r2SCAN run on Lu₂NO in R3̄m finished: resistivity ρ at 300 K = 13.8 μΩ-cm
PBEsol run on MgTaGe in P4/nmm finished: resistivity ρ at 300 K = 20.6 μΩ-cm
PBEsol run on TiTa3Zr2N6 in R32 finished: resistivity ρ at 300 K = 25.5 μΩ-cm
r2SCAN run on CoGa₂ in P4/mmm, +2% biaxial strain parallel to (110), zero out-of-plane strain finished: resistivity ρ at 300 K = 11.3 μΩ-cm
r2SCAN run on Pd4AuCu in P4/mmm finished: resistivity ρ at 300 K = 7.9 μΩ-cm
r2SCAN run on Be₅Zr in P6/mmm finished: resistivity ρ at 300 K = 30.9 μΩ-cm
PBEsol run on RuAu₃ in Pm3̄m finished: resistivity ρ at 300 K = 32.5 μΩ-cm
PBEsol run on La₂SbSe in P4/mmm finished: resistivity ρ at 300 K = 24.7 μΩ-cm
PBEsol run on SrLaAgGe in F4̄3m finished: resistivity ρ at 300 K = 22.1 μΩ-cm
PBEsol run on AuCu₂SiS₄ in I4̄2m finished: resistivity ρ at 300 K = 104.0 μΩ-cm
PBEsol run on VTi3Si2Ge2 in Pm, on the lattice of ZrTi3Si2Ge2 finished: resistivity ρ at 300 K = 54.1 μΩ-cm
PBEsol run on Pt₂Al in Fm3̄m finished: resistivity ρ at 300 K = 3.0 μΩ-cm
PBEsol run on Au₃Ag₃Al₂ in P6̄2m finished: resistivity ρ at 300 K = 10.5 μΩ-cm
PBEsol run on Ta₃W in Cmcm finished: resistivity ρ at 300 K = 11.3 μΩ-cm
PBEsol run on ZrTaSi in I4/mmm finished: resistivity ρ at 300 K = 17.7 μΩ-cm
r2SCAN run on TiCuGa2 in P4/mmm finished: resistivity ρ at 300 K = 12.7 μΩ-cm
PBEsol run on HfNbN₂ in P3̄m1 finished: resistivity ρ at 300 K = 52.0 μΩ-cm
r2SCAN run on V₄WRu in P4/mmm finished: resistivity ρ at 300 K = 8.7 μΩ-cm
PBEsol run on AuAg₂Sn in P4/mmm finished: resistivity ρ at 300 K = 8.5 μΩ-cm
r2SCAN run on CoNi2IrAl4 in Pmmm finished: resistivity ρ at 300 K = 11.7 μΩ-cm
PBEsol run on Ta₂Pd in I4/mcm, in the Ta₂Ni lattice finished: resistivity ρ at 300 K = 54.8 μΩ-cm
r2SCAN run on Y₃Rh₂Ag in P4/mmm, in the Sc₃Rh₂Ag lattice finished: resistivity ρ at 300 K = 13.0 μΩ-cm
r2SCAN run on TaHfC2 in R3m finished: resistivity ρ at 300 K = 54.0 μΩ-cm
r2SCAN run on YMgAl in Imma, on the lattice of CaMgAl finished: resistivity ρ at 300 K = 31.7 μΩ-cm